rev-vdW-DF2//r²SCAN+rVV10 run on clean ruthenium (0001) surface, bis(hexafluoroacetylacetonato)copper adsorbed on a full inhibitor layer of (dimethylamino)trimethylsilane (bound by SiMe3(NMe2) → SiC5H14N* + ½ H2; 1.9 per nm²), simulation cell cross-section 1.57 nm² (remark: not checked against measurements; the adsorbed precursor is ionized, so this holds only at about one per cell) finished: molecular ΔE_ads (negative for binding) = -1.21 eV
rev-vdW-DF2//r²SCAN+rVV10 run on (0001) facet of wurtzite-type ZnO bearing 5.6 bridging hydroxyl (OH) groups per square nanometer, tricarbonyl(trimethylenemethane)ruthenium adsorbed on a full inhibitor layer of (dimethylamino)trimethylsilane (bound by SiMe3(NMe2) + H* → SiC3H9* + C2H7N; 2.8 per nm²), less one molecule per cell,, simulation cell cross-section 1.44 nm² (remark: not checked against measurements; the polar slab has an unscreened field) finished: molecular ΔE_ads (negative for binding) = -0.67 eV
rev-vdW-DF2//r²SCAN+rVV10 run on clean TiN(100), Mo(CO)6 adsorbed on a full inhibitor layer of aniline (bound by aniline → C6H6N* + ½ H2; 4.5 per nm²), less one molecule per cell,, simulation cell cross-section 1.78 nm² (remark: not checked against measurements; its electronic state is in doubt) finished: molecular ΔE_ads (negative for binding) = -0.48 eV
r²SCAN+rVV10 run on wurtzite CoO(0001) with 5.7 bridging OH per nm² (a model of cobalt's native oxide), carrying the product of Mo(CO)6 → Mo(CO)5* + CO, H2 adsorbed, simulation cell cross-section 1.40 nm² (remark: not checked against measurements) finished: molecular ΔE_ads (negative for binding) = -0.13 eV
HSE06-D3(BJ)//r²SCAN+rVV10 run on hydroxylated monoclinic HfO₂(1̄11) surface with 2.3 terminal and 2.3 bridging OH groups per nm², HfCl4 adsorbed on a full inhibitor layer of butanethiol (bound by BuSH + OH* → C4H9S* + H2O; 3.8 per nm²), less one molecule per cell,, simulation cell cross-section 1.31 nm² (remark: not checked against measurements) finished: molecular ΔE_ads (negative for binding) = -2.37 eV
rev-vdW-DF2//r²SCAN+rVV10 run on clean tungsten (110) surface, tetrakis(tert-butoxo)hafnium adsorbed on a full inhibitor layer of butanethiol (bound by BuSH → C4H9S* + ½ H2; 6.1 per nm²), less one molecule per cell,, simulation cell cross-section 1.48 nm² (remark: not checked against measurements; the reference layer relaxed to a lower form) finished: molecular ΔE_ads (negative for binding) = -0.87 eV
HSE06-D3(BJ)//r²SCAN+rVV10 run on methylated amorphous SiO2 (a model of SiOCH), with 2.8 Si-CH3 and 1.4 OH per nm², carrying the product of O-H* + MoCp2H2 → O-MoH2(C5H5)* + CpH, H2 adsorbed, simulation cell cross-section 1.45 nm² (remark: not checked against measurements; one patch of a glass that a learned potential made; the slab may have a lower form) finished: molecular ΔE_ads (negative for binding) = -0.27 eV
HSE06-D3(BJ)//r²SCAN+rVV10 run on F-terminated amorphous Al₂O₃ (7.2 F nm⁻²), tricarbonyl(2,3-dimethylbutadiene)ruthenium adsorbed, simulation cell cross-section 1.11 nm² (remark: not checked against measurements; one patch of a glass that a learned potential made; the slab has a lower form) finished: molecular ΔE_ads (negative for binding) = -1.25 eV
optB88-vdW//r²SCAN+rVV10 run on bare Co(0001), MoCl5 adsorbed on a full inhibitor layer of ethanol (bound by EtOH → C2H5O* + ½ H2; 5.4 per nm²), less one molecule per cell,, 1.47 nm² cell (remark: not checked against measurements; the reference layer relaxed to a lower form) finished: molecular ΔE_ads (negative for binding) = -3.09 eV
rev-vdW-DF2//r²SCAN+rVV10 run on Mo(110) with a (2×1) array of threefold-coordinated O adatoms at a coverage of 0.5 ML, tricarbonyl(trimethylenemethane)ruthenium adsorbed on a full inhibitor layer of aniline (bound by aniline → C6H6N* + ½ H2; 3.9 per nm²), simulation cell cross-section 1.82 nm² (remark: not checked against measurements) finished: molecular ΔE_ads (negative for binding) = -0.37 eV
rev-vdW-DF2//r²SCAN+rVV10 run on model native oxide of W: a-WO₃, 4.1 OH nm⁻², H2 adsorbed on a full inhibitor layer of butylphosphonic acid (bound by BuPO3H2 + OH* → PC4H10O3* + H2O; 1.4 per nm²), simulation cell cross-section 1.46 nm² (remark: r2SCAN+rVV10 missed its lab check on layers' densities and losses; one patch of a glass that a learned potential made) finished: molecular ΔE_ads (negative for binding) = -0.09 eV
optB88-vdW//r²SCAN+rVV10 run on clean rhodium (111) surface, HfCl4 adsorbed on a full inhibitor layer of (dimethylamino)trimethylsilane (bound by SiMe3(NMe2) → SiC5H14N* + ½ H2; 2.0 per nm²), simulation cell cross-section 0.99 nm² (remark: not checked against measurements; it binds more strongly between the inhibitors; its electronic state is in doubt; r2SCAN+rVV10's magnetism here may be an artefact) finished: molecular ΔE_ads (negative for binding) = -0.86 eV
rev-vdW-DF2//r²SCAN+rVV10 run on clean copper (111) surface, bis(diethylamino)silane adsorbed on a full inhibitor layer of aniline (bound by aniline → C6H6N* + ½ H2; 5.4 per nm²), simulation cell cross-section 1.48 nm² (remark: not checked against measurements) finished: molecular ΔE_ads (negative for binding) = -0.50 eV
ωB97M-V//r²SCAN+rVV10 run on a-Si₃N₄ slab terminated by NH₂ (4.3 nm⁻²) and NH (4.3 nm⁻²), tricarbonyl(trimethylenemethane)ruthenium adsorbed on a full inhibitor layer of pinacolborane (bound by HBpin + H* → BC6H12O2* + H2; 1.7 per nm²), less one molecule per cell,, simulation cell cross-section 1.16 nm² (remark: not checked against measurements; one patch of a glass that a learned potential made; the slab has a lower form) finished: molecular ΔE_ads (negative for binding) = -0.89 eV
RPBE//r²SCAN+rVV10 run on bare TiSi₂(001) in the C54 phase, H2 adsorbed on a full inhibitor layer of trimethoxy(propyl)silane (bound by Si(nPr)(OMe)3 → SiC5H13O2* + CH3O*; 1.3 per nm²), simulation cell cross-section 1.57 nm² (remark: r2SCAN+rVV10 missed its lab check on layers' densities and losses; the slab has a lower form) finished: molecular ΔE_ads (negative for binding) = -0.35 eV